Calculated properties

crystal & space group & case & functional & result \\
\hline
ScAlCO & P63mc & (10-10) surface & r²SCAN & ionization energy 4.15 eV \\
rhombohedral Os1 Ta2 V3(10-17) & R-3m & - & r²SCAN & work function 3.97 eV \\